OH-terminated amorphous HfO$_{2}$ (6.7 OH nm⁻²), reaction O-[C4H12NSi]* + MoO2Cl2 → O-MoOCl2(O[C4H12NSi])* at a full inhibitor layer of bis(dimethylamino)dimethylsilane (bound by SiMe2(NMe2)2 + H* → SiC4H12N* + C2H7N; 1.7 per nm²), supercell area of 1.19 nm² by r2SCAN+rVV10 (remark: an unconfirmed saddle; one patch of a glass that a learned potential made) → reacting Si-O distance at the transition state (shorter of two) 1.83 Å, reacting Si-O distance at the transition state (longer of two) 2.06 Å, reacting Mo-O distance at the transition state 1.95 Å
TiN(111), with a full layer of O in the places of the next N, and H on one O in three, carrying the product of O-H* + CoCp(CO)2 → O-Co(CO)2* + CpH, reaction Co(CO)2* + H2 → CoH(CO)2* + H* (with that H on an atom that held the fragment), 0.93 nm² cell by rev-vdW-DF2//r2SCAN+rVV10 (remark: not checked against measurements; includes a rearrangement of the surface; the precursor's own reaction is doubtful) → activation barrier (from the adsorbed state) 0.59 eV